Calculations on the (410) surface of MgCuAs (space group Pnma) with RPBE (remark: on (410), next to As and Cu) yield a RPBE dissociative adsorption energy of H₂ (adjacent fragments) of 0.64 eV.
Calculations on the (112) face of Ti₂Si₃ (space group Pmmn, #59) with RPBE (remark: on (112), next to Si and Ti) yield a RPBE dissociative adsorption energy of H₂ (adjacent fragments) of -0.25 eV.
With RPBE, we obtain for the (111) face of L12 Pt₃Fe (remark: on (111), next to Pt) a RPBE dissociative adsorption energy of H₂ (adjacent fragments) of -0.62 eV.
With RPBE, we obtain for the (121) face of PtZr₂Si₂ (space group Immm, #71) (remark: on (121), next to Pt, Si and Zr) a RPBE dissociative adsorption energy of H₂ (adjacent fragments) of -0.64 eV.